Ge₂ScSbSe₅ (R3m, rhombohedral) was studied in HSE06, where its calculated band gap E_g equals 0.21 eV.